Q: What does DFT-HSE06 give for an interstitial Ar atom in ordered Ga0.875Al0.125As (space group F-43m) (an ordered alloy)?
A: The nearest-neighbour Ar–Al distance, charge state 0 is 2.54 Å.